Calculated properties

DFT-HSE06 run on Mo2PtAl9 (space group No. 146), neutral V_Mo (next to 12 Al), 48-atom cell finished: D(E) averaged from about 0.4 eV below to about 0.4 eV above EF = 0.355 states/eV per atom
DFT-PBEsol run on MgIn2 (space group No. 15), (0 0 1) slab, 13.7 Å film finished: D(E) averaged from about 0.2 eV below to about 0.2 eV above EF = 0.416 states/eV per atom
DFT-r2SCAN run on MoPd4 (space group R-3m), neutral Pd vacancy (next to 12 Pd), 35-atom cell finished: D(E) averaged from about 0.4 eV below to about 0.4 eV above EF = 1.094 states/eV per atom
DFT-r2SCAN run on YFe4Sn6, thin film exposing the (001) face, about 9 Å thick (on the ordered crystal's own axes), with Pb for the outermost Sn finished: total magnetic moment per atom = 0.84 Bohr magnetons per atom
DFT-r2SCAN run on Mg2ZrRh (space group P4mm), neutral Mg vacancy (12-fold site), 32-atom cell finished: mean outward relaxation of the nearest neighbours around the defect = 0.000 Å, maximum change in position of a host atom = 0.202 Å
r²SCAN+D3(BJ) run on Cs2Y2S3Te (space group P3m1), (11-20) surface, 10.3 Å film finished: ionization energy = 3.72 eV
DFT-PBEsol run on NiWO4 (space group P2/c), Li substituting for Ni, 1 in 4 (remark: not the ground state; doubtful: two programs disagree under PBEsol) finished: ΔE_sub = -2.22 eV
r²SCAN+rVV10 run on Pt6Cu5Al (space group No. 12), Co_Cu (site 3 of 3), 1 in 15 finished: D(E) averaged from about 0.4 eV below to about 0.4 eV above EF = 0.545 states/eV per atom, electron spin polarization in an energy window around EF = -8.18 %, net μ_spin per cell = 2.913 Bohr magnetons, largest on-site spin moment = 2.258 Bohr magnetons